Simulation summary

formula; symmetry; system; method; remark; result
Ge₆SSe₃Sn₂Te₄; Pm, No. 6; -; HSE; -; theoretical band gap 0.50 eV
Mo5Ag; P2/m; -; r²SCAN; -; shortest distance between two atoms 2.673 Å
tantalum diarsenide (TaAs₂); C2/m, No. 12; -; HISS+SOC; -; theoretical gap between filled and empty levels 0.000 eV
tetragonal barium peroxide; I4/mmm, No. 139; Hf-on-Ba substitution, 1 in 16; HSE; doubtful: the cells may differ in a second way, such as a distortion that only some of them made, so their differences needn't come from the stated change; substitution energy -1.22 eV
TiPt9Cu2; P4/mmm; neutral Cu vacancy, 48-atom cell; r²SCAN; -; density of states within about 0.4 eV of the Fermi level 0.844 states/eV per atom
BCPd₆; P312, No. 149; -; GGA-PBEsol; -; "density of states within about 0.4 eV of the Fermi level 0.417 states/eV per atom; shear modulus (Hill average) 58.75 GPa; Young's modulus (Hill average) 161.1 GPa; highest zone-centre vibration of the computed cell 579.3 cm⁻¹; energy of mixing from Pd3B and Pd3C in the P6322 structure 0.200 meV/atom; Poisson's ratio (Hill average) 0.371"
KMgBi; P4/nmm; neutral K vacancy, 24-atom cell, from the pure elements; MACE-MPA-0 (machine-learned potential); -; formation energy 1.29 eV
Ca3PdCu; -; (010) film, about 8 Å thick (on the ordered crystal's own axes), with Sr for the outermost Ca; r²SCAN; -; density of states within about 0.2 eV of the Fermi level 0.548 states/eV per atom
gallium monoxide (GaO); -; film, in (110) orientation,, about 9 Å thick, with In for the outermost Ga; N12; doubtful: a missing or small moment may come from starting with too little spin, or none; density of states within about 0.2 eV of the Fermi level 0.369 states/eV per atom
V5W4Ru; P4/mmm; (101) surface, 8.9 Å film; SevenNet-0 (machine-learned potential); -; surface energy 3.83 J/m²
Al₂InIr₃(110) surface; P4/mmm, No. 123; 8.4 Å film; r²SCAN; -; "mean distance to the nearest neighbour 2.574 Å; distance between the film's outermost nuclei 7.073 Å; shortest distance between two atoms 2.491 Å"
PPtTm(112̄0) surface; P6̄m2, No. 187; 4.1 Å film; GGA-PBEsol; -; "mean distance to the nearest neighbour 2.482 Å; distance between the film's outermost nuclei 2.385 Å; shortest distance between two atoms 2.315 Å"
Pb₃SSeTe(100) surface; C2/m, No. 12; 19.5 Å film; MS-B86bl; doubtful: it includes the strain energy of another functional's geometry; surface energy 0.24 J/m²
CuRu₆Ta₅(001) surface; Immm, No. 71; 6.6 Å film; r²SCAN; -; theoretical band gap 0.00 eV
Al₄HfTi₂(101) surface; I4/mmm, No. 139; 12.4 Å film; GGA-PBEsol; -; work function 4.46 eV
In2PbF4; -; neutral Pb-on-In antisite in a sheet, 28-atom cell; vdW-DF2; doubtful; theoretical widest gap near the Fermi level 2.118 eV